When a (001)-oriented YCuS2 surface [P2_12_12_1] (6.2 Å thick film) is calculated with PET-OMat-S (machine-learned potential), the surface energy is 0.4 J/m².